First-principles data

[rev-vdW-DF2] hydroxylated α-cristobalite SiO2(101) (single silanols, 4.9 OH/nm²), band of the Hf-Cl stretch of Cl bonded to Hf (mixed with the Hf-O stretch of OH bonded to Hf and Sn; one mode per cell) at the reacting site after the step Sn-O-H* + HfCl4 → Sn-O-HfCl3* + HCl (earlier: SnCl4 binds at O-H and loses Cl as HCl, then H2O replaces the grafted group's Cl with OH, releasing HCl (three times)), cell area 1.6 nm² (remark: not checked against measurements; the product may have lower forms; less sure, as it couples to atoms that were held): infrared band strength per cell for out-of-plane polarisation = 26 km/mol
[HSE06 on r2SCAN+rVV10 geometries] La/F co-substituted tetragonal Hf0.5Zr0.5O2 of space group P42/nmc, with La on 3.12% of cation sites and F on 1.56% of anion sites, 0 GPa, Zr16Hf15LaO63F quasirandom supercell, single configuration (remark: the same calculation in r2SCAN+rVV10 missed its lab check): energy difference from the polar Pca2_1 phase, E − E(Pca2_1) = 50.2 meV per formula unit
[B3LYP-D4/C-PCM] the second transition state in the aqueous cleavage of the Ti-O bond of Ti(OH)3-OTi(OH)3 (a cluster model of TiO2) by HF2⁻, 4 further explicit waters, etchant at 1 mol/L, a path on which the metal first binds the new group; at this point: Ti-F forms: titanium–oxygen separation along the bond to the leaving group = 1.900 Å, absolute value of the imaginary frequency = 72 cm-1, length of the partially formed Ti-F bond = 2.767 Å, ∠(forming bond, bond to LG) = 81 °
[harmonic transition-state theory on optB88-vdW//rev-vdW-DF2] the reaction Ni(CH3CH(CH3)NC(CH3)NC(CH3)CH3)* → Ni* + CH3CH(CH3)NC(CH3)NC(CH3)CH3* on Al-terminated Ni2Al3(10-11) (remark: the same calculation in rev-vdW-DF2 missed its lab check on barriers; the barrier may be far too high, as the top wasn't joined to the reactant; no saddle, as the path falls straight to the products): log10 of the forward rate constant in s⁻¹ at 200 °C = 9.6, log10 of the forward rate constant in s⁻¹ at 300 °C = 10.0, log10 of the forward rate constant in s⁻¹ at 400 °C = 10.3, lg(k_rev/s⁻¹) at 300 °C, site-normalised, unit coverages = 9.0
[r2SCAN] Cr diffusion in bulk Cu (remark: this method missed its lab check): activation energy for diffusion (including any defect formation energy) = 1.89 eV
[ωB97X-D3(BJ)] gas-phase reaction HfCpCl3 + HOSiH2OSiH2OH → Hf(OSiH2OSiH2OH)CpCl2 + HCl, second reactant: a molecular model of a pair of neighbouring silanols; surface modeled: silica (remark: the new group bends back onto the metal, which a surface may not allow): ΔS_r(T = 298 K, P = 1 bar) = -71.1 J/(mol K), ΔZPE_rxn = -8.0 kJ mol⁻¹
[harmonic transition-state theory on RPBE//rev-vdW-DF2] the reaction Hf(NH2)Cl2* → Hf(NH)Cl2* + H* on Hf/N-terminated HfN(100) (remark: the barrier may be too low, as DFT didn't follow the whole path): log10 of the forward rate constant in s⁻¹ at 200 °C = 7.1, log10 of the forward rate constant in s⁻¹ at 300 °C = 8.1, log10 of the forward rate constant in s⁻¹ at 400 °C = 8.8, lg(k_rev/s⁻¹) at 300 °C, site-normalised, unit coverages = 2.7
[LAK with a full core hole on r2SCAN geometries] a-InGaZnO (In:Ga:Zn = 5:1:6), O atom (neighbours Ga at 1.87 Å (which has 4 O), In at 2.13 Å (6 O), In at 2.35 Å (6 O), In at 2.43 Å (5 O)), non-defective cell, melt-quench realization 7, spectrum broadened by 1 eV, photon energies calibrated using the experimental ZnO peak (remark: not checked against measurements; a learned potential made the glass): O K-edge absorption cross section at the 1st of 3 peaks = 0.83 Mb, O K-edge XANES peak height (absolute cross section, 2nd of 3 peaks) = 0.67 Mb, O K-edge XANES peak cross-section (peak 3 of 3) = 0.87 Mb
[HSE06 on r2SCAN+rVV10 geometries] substrate-free Hf0.5Zr0.5O2 film 2 cation layers thick, cut parallel to the (101) plane of the tetragonal P42/nmc crystal, indices based on a 3.6 × 3.6 × 5.2 Å unit cell, alternating Hf/Zr layers, 4 substitution(s) of 2 F for one O per 45 Å² on each side (remark: not checked against measurements; the film left that phase as it relaxed, and what it became depends on the search; the k-mesh can miss a band edge): surface ionization potential on the side where the vacuum level lies higher = 10.70 eV, ionization energy of the surface with the lower vacuum level = 10.66 eV, electron affinity of the surface with the higher vacuum level = 4.19 eV, electron affinity (E_vac − E_C), lower-E_vac surface = 4.15 eV
[r2SCAN ΔSCF on r2SCAN+rVV10 geometries] bare, unpassivated NiSi(010) (space group No. 62, Pnma setting, b shortest), C atom (bonded to 3 H and C; one of 4 alike) of intact adsorbed Hf(NEtMe)4, adsorbed at an areal density of 0.44/nm² (remark: not checked against measurements; the thin slab distorts; the surface is metastable, as it has a lower form; a charge-transfer final state, so the main line may lie higher): core-level C 1s binding-energy shift (relative to C bonded to 3 H and C in gaseous Hf(NEtMe)4, after adding the adsorbate-free surface's work function) = 0.68 eV, final-state (screening) part of the C 1s shift (relative to C bonded to 3 H and C in gaseous Hf(NEtMe)4, after adding the adsorbate-free surface's work function) = -1.05 eV
[PBEsol on r2SCAN geometries] hexagonal AlNTi2 (P6_3/mmc), vacancy-mediated beryllium diffusion, substituting for Al, as a complex with a vacant Al site (remark: not checked against measurements): binding energy of the solute–vacancy pair (positive values mean binding) = -0.04 eV
[r2SCAN] interstitial-type O defect near the boundary of non-crystalline HfO2 on non-crystalline In2O3, 2.3 Å inside amorphous In2O3 from interface 2, 1×In + 1×O bonding in charge state +2, 3×In in charge state -2, Fermi level at VBM(a-In2O3), μ referenced to gas-phase O2 (remark: one site in one model; not checked against measurements): formation energy of the defect with charge q = 0 = 0.99 eV
[r2SCAN+rVV10] Br-covered Al(100) at a coverage of 3.1 Br atoms/nm², starting from the clean surface, 1.27 nm² surface cell (remark: a rebuilt layer, which a real surface needn't reach; this method missed its lab check on level shifts): E_vac − E_F = 5.05 eV, modification-induced work function change, ΔΦ = 0.63 eV
[DD-PBE0 on HSE06 geometries] monoclinic HfO2 (P21/c), Sc on Hf's site next to Y on Hf's site, charge -1, spin 1/2, about C1 symmetry, nucleus: Hf with 7 O at 2.03 to 2.22 Å, 2.22 Å from the atom with the most spin (remark: this charge is never the stable one; the isotropic part lacks core polarization): ¹⁷⁷Hf isotropic hyperfine parameter a_iso = -14.3 MHz, axial part (A∥ − A_iso)/2 of the ¹⁷⁷Hf hyperfine tensor = -0.64 MHz
[HSE06] O vacancy near the interface of monoclinic ZrO2(001) on amorphous SiO2, layer: amorphous SiO2, distance from interface 2: 4.6 Å, bonded atoms: 2 Si (remark: one site in one model; this method missed its lab check): isotropic 29Si hyperfine parameter at the most spin-polarized atom in charge state +1 = -1108.4 MHz
[PBEsol] sphalerite-type ZnS(110) with a 2:1 mix of molecular and dissociated (SH + H) H2S, totaling one molecule per surface Zn, band of the S-H stretch of SH bonded to Hf and Zn (2 modes per cell) at the reacting site after the step S-H* + HfCl4 → S-HfCl3* + HCl, cell area 1.2 nm² (remark: the product may have lower forms): harmonic band position averaged over modes with intensities as weights = 2596 cm-1
[ωB97M-V//ωB97X-D3(BJ)] gas-phase dissociative electron attachment e⁻ + Zr(NMe2)3(OSiH3) → Zr(NMe2)3 + SiH3O⁻ (remark: not checked against measurements): thermochemical onset at 0 K = 2.71 eV
[r2SCAN+rVV10] B-doped silica glass with B/Si = 4/15 (simulated as Si30B8O72), reaction B-O + H2 → B-H + H-O of one molecule with one B-O bond, at one 1.37 Å bond picked as typical, with the attacked B bonded to 3 O, and the leaving O to 1 B and 1 Si at an angle of 118° to the bond, before the molecule comes (remark: the glass is a bond-switching model): net Bader charge of the boron atom under attack = 2.43 e, Bader charge of the leaving oxygen = -1.62 e
[LAK on r2SCAN geometries] a-InGaZnO (In:Ga:Zn = 1:2:1), Zn atom (bonded to 4 O; 3.73 Å from the defect) at an O vacancy (charge +2; the missing O was bonded to 2 Ga and 2 Zn; nearest metals Ga at 2.1 Å, Zn at 2.2 Å, Zn at 2.5 Å, Ga at 2.6 Å and Ga at 3.4 Å) (remark: such values missed their lab check; a learned potential made the glass): ⁶⁷Zn C_Q = -16.6 MHz
[r2SCAN] amorphous Ga-Zn-O with Ga:Zn = 1:2, Zn atom (bonded to 4 O; 3.75 Å from the defect) at an O vacancy (charge 0; the missing O was bonded to 1 Ga and 3 Zn; nearest metals Zn at 1.4 Å, Zn at 1.8 Å, Zn at 1.8 Å, Ga at 3.2 Å and Zn at 3.2 Å) (remark: such values missed their lab check; a learned potential made the glass; includes a lasting rearrangement of the glass): ⁶⁷Zn C_Q = 33.7 MHz, η_Q = 0.32
[G0W0@ωB97X-D3(BJ)//ωB97X-D3(BJ)] gaseous SnMe2Br2, name: dibromodimethyltin (remark: not checked against measurements): E_B of occupied level 2 (numbered from the HOMO, degenerate levels grouped) = 10.4 eV, E_B of occupied level 3 (numbered from the HOMO, degenerate levels grouped) = 10.7 eV, E_B of occupied level 4 (numbered from the HOMO, degenerate levels grouped) = 11.8 eV, E_B of occupied level 5 (numbered from the HOMO, degenerate levels grouped) = 11.9 eV, E_B of occupied level 6 (numbered from the HOMO, degenerate levels grouped) = 14.9 eV, E_B of occupied level 7 (numbered from the HOMO, degenerate levels grouped) = 16.0 eV
[r2SCAN+rVV10] short-circuited Al/PbTiO3/Al heterostructure (tetragonal P4mm film, all layers (001)-oriented), 16 cation planes thick, ending in TiO2 below and PbO above, fcc Al strained to fit the film, abrupt single-domain model, polarized away from the top interface, planes counted from the interface that the polarization points away from (remark: not checked against measurements; an electrode reconstructed): DOS at the Fermi level in cation layer 7 = 0.0016 per eV per cation, DOS at the Fermi level in cation layer 8 = 0.17 per eV per cation, DOS at the Fermi level in cation layer 9 = 0.0037 per eV per cation, DOS at the Fermi level in cation layer 10 = 0.42 per eV per cation, DOS at the Fermi level in cation layer 11 = 0.0058 per eV per cation, DOS at the Fermi level in cation layer 12 = 0.65 per eV per cation
[HISS] B at the Si site with added H near the SiO2/Si(001) interface, interface structure 2, a-SiO2 side of interface 1, d = 0.6 Å (remark: one site in one model; not checked against measurements): H binding energy at fixed charge state q = +1 (free-atom reference, positive = bound) = 1.34 eV, H binding energy at fixed charge state q = 0 (free-atom reference, positive = bound) = 3.13 eV, binding energy referenced to a single H atom in vacuum (p-type limit with E_F at the Si VBM, positive for exothermic binding) = 2.76 eV, E_bind (isolated H atom reference, E_F = E_V + E_g/2 of Si, > 0 if bound) = 3.13 eV, dissociation energy to release a free H atom with the Fermi level at the CBM of Si (positive if bound) = 2.97 eV
[r2SCAN] bixbyite yttrium oxide, Al_Y-O_i, charge 0, on the Y site with 6 O at 2.25 to 2.33 Å, atom: Y with 7 O at 2.23 to 2.46 Å, 2.5 Å from the defect: ground-state Bader charge of Y = 2.20 e, Δq_Bader(Y) relative to the pristine bulk = 0.00 e
[harmonic transition-state theory on RPBE//rev-vdW-DF2] HCOOH* → HCO* + OH* on CO-precovered Rh(211) (9.4 CO/nm²), surface cell area 1.07 nm²: lg(k_rev/s⁻¹) at 300 °C, site-normalised, unit coverages = 0.9, common logarithm of the reaction probability per surface collision from the gas phase at 300 °C, layer blocking not included = -29.3
[r2SCAN with half a core hole] a-InGaZnO (In:Ga:Zn = 2:2:1), O atom (of a hydroxyl; neighbours In at 2.32 Å (which has 6 O), In at 2.34 Å (5 O), In at 2.35 Å (6 O); H at 0.989 Å; 0.99 Å from the defect) at interstitial H (charge +1; as a hydroxyl; nearest metals In at 2.7 Å, Zn at 2.9 Å, In at 3.0 Å, Zn at 3.0 Å and In at 3.0 Å) (remark: such values missed their lab check; a learned potential made the glass; includes a lasting rearrangement of the glass): O K-edge absorption onset shift relative to the same atom without the defect = 1.27 eV, E_centroid(with defect) − E_centroid(without defect) for the same atom's O K-edge absorption = 1.37 eV
[rev-vdW-DF2] single Rh-for-Al substitution 4.1 Å under the mixed Al–Co termination of CoAl(110): Rh height above the topmost atoms of the clean surface = -4.09 Å, off-site displacement of Rh = 0.04 Å, distance from the rhodium atom to its nearest cobalt neighbor = 2.48 Å, distance from the rhodium atom to its nearest aluminum neighbor = 2.78 Å, Bader charge of the rhodium atom = -0.79 e, maximum host-atom displacement = 0.08 Å
[r2SCAN] GaN (P63mc) with P on 1.39% of the N sites (6.1×10²⁰ cm⁻³), periodic array of neutral dopants, at the undoped r2SCAN lattice (remark: not checked against measurements): direction-averaged linear strain of the lattice at zero stress = 0.288 %, (c − c₀)/c₀ expected on cell optimisation = 0.319 %, eigenstrain perpendicular to the c axis = 0.272 %, solute lattice expansion coefficient (linear strain per solute number density) = 4.71 Å³, theoretical shift in band-gap energy when only the dopants' lattice strain is included = -0.059 eV
[RPBE] Mn segregant at the O-terminated Cu(111)/SiO2(0001) coincidence interface (SiO2 as α-quartz), area per solute 0.66 nm², supercell with 4:1 surface cells, rotation angle 0°, in-plane strains in SiO2 of 2.8% and 2.8% (remark: not checked against measurements; an idealized interface, with no sites tried inside the SiO2): segregation energy at the most stable site, relative to a substitutional site in bulk Cu (negative = favorable segregation) = -0.89 eV
[HSE06] alpha-germanium, Re_Ge center, most stable configuration of each charge state: relaxation volume ΔV_rel of the 0 charge state = 0.1 Å³, min. slope of formation energy vs. (001) biaxial tensile strain across orientational variants of the defect, charge 0 = -6 meV/%, maximum dE_f/dε over defect orientations for biaxial tensile strain in the (001) plane, charge state 0 = 10 meV/%, rate of change of the formation energy with uniaxial-stress tensile strain along [110], q = 0, lowest value over orientations = -3 meV/%, dE_f/dε for uniaxial stress ∥ [110] (ε > 0 in tension, q = 0, max. over orientations) = 5 meV/%
[r2SCAN+rVV10] BCl3 adsorbed on graphite(0001), coverage 0.77 per nm², intact: closest nonbonded contact between adsorbate Cl and surface C = 3.52 Å, maximum change in B–Cl bond length upon adsorption = 0.002 Å
[r2SCAN+rVV10] an adatom of As on free-standing monolayer 2H-WSe2 (remark: the same atoms are lower as another defect; such values missed their lab check): (+/0) donor level above the valence band = 0.12 eV, (+/0) donor level below the conduction band = 1.58 eV, position of the +1/0 defect transition level relative to E_vac = -5.22 eV, (0/−) acceptor level above the valence band = 1.58 eV, (0/−) acceptor level below the conduction band = 0.12 eV, position of the 0/-1 defect transition level relative to E_vac = -3.76 eV